Computed values

orthorhombic Ti2PdCu2 (Immm, no. 71), non-spin-polarized by r2SCAN meta-GGA → crystallographic density Dx 7.81 g/cm^3, atomization energy per atom 4.50 eV atom⁻¹, DOS at EF 0.739 per eV per atom
monoclinic Li4Ca3Si2N6 (C2/m, no. 12) by r2SCAN meta-GGA → crystallographic density Dx 2.87 g/cm^3, energy relative to the most stable decomposition products -28 meV per atom, atomization energy per atom 4.53 eV atom⁻¹
orthorhombic ZnBeGe2N4 (Pmn21, no. 31) by r2SCAN meta-GGA → crystallographic density Dx 5.62 g/cm^3, energy relative to the most stable decomposition products 21 meV per atom, atomization energy per atom 4.55 eV atom⁻¹
tetragonal Sr3Bi2O6 (I4/mmm, no. 139) by r2SCAN meta-GGA → crystallographic density Dx 6.56 g/cm^3, energy relative to the most stable decomposition products 172 meV per atom, atomization energy per atom 4.57 eV atom⁻¹